cubic Y2O3 (Ia-3), Ca on Y's site next to N on O's site, charge -1, spin 1/2, on the Y site with 6 O at a mean 2.28 Å, about C1 symmetry, nucleus: Y with 5 O at 2.25 to 2.37 Å and 1 N at 2.30 Å, 2.3 Å from the atom with the most spin
functional: DFT-HSE06
remark: the isotropic part lacks core polarization
principal ⁸⁹Y hyperfine value (smallest in size): 6.93 MHz
principal ⁸⁹Y hyperfine value (middle in size): 8.09 MHz
principal ⁸⁹Y hyperfine value (largest in size): 8.35 MHz